Computed values

LDA gives a two-dimensional (2D) nanosheet of trigonal HfSSe (P-3m1, no. 164) (2 ML) a calculated smallest direct gap of 1.387 eV.

HSE06@PBE gives a sheet of NbS2Cl2 (C2/m) (2 layers) a calculated smallest direct gap of 2.383 eV.

HSE predicts that a (10-10)-oriented hexagonal trilithium phosphide surface (slab thickness = 7.3 Å) has a calculated smallest direct gap of 0.991 eV.

LAK predicts that a (001)-oriented orthorhombic AlSc2N3 surface (Cmcm, no. 63) (slab thickness = 8.7 Å) has a calculated smallest direct gap of 1.303 eV.

PBE+D3 gives a (11-20)-oriented trigonal Al3P2As surface (P3m1, no. 156) (slab thickness = 9.8 Å) a calculated smallest direct gap of 1.022 eV.

HSE predicts that a (110)-oriented tetragonal Pb4TeSSe2 surface (P4mm, no. 99) (slab thickness = 6.1 Å) has a calculated smallest direct gap of 1.625 eV.

PBE0@PBE gives a (010)-oriented monoclinic SnGe2N4 surface (P21/m, no. 11) (slab thickness = 6.4 Å) a calculated smallest direct gap of 2.243 eV.

HSE gives a two-dimensional (2D) nanosheet of gray arsenic (R-3m, no. 166) (2 ML) a calculated smallest direct gap of 0.926 eV. As measured, bulk As (orthorhombic, Cmce) has a band gap of 0.3 eV (approximate, electrical gap, conductivity vs temperature).

HSE gives orthorhombic CaSrSi (Pnma, no. 62) a calculated smallest direct gap of 0.871 eV.

rev-vdW-DF2 gives CdPb3O4 (P4mm) a calculated smallest direct gap of 1.584 eV.

r²SCAN gives a (100)-oriented monoclinic aluminum orthotantalate surface (C2/m, no. 12) (slab thickness = 11.6 Å) a calculated smallest direct gap of 4.442 eV.

HSE predicts that trigonal dicalcium nitride hydride (P-3m1, no. 164) has a calculated smallest direct gap of 2.705 eV.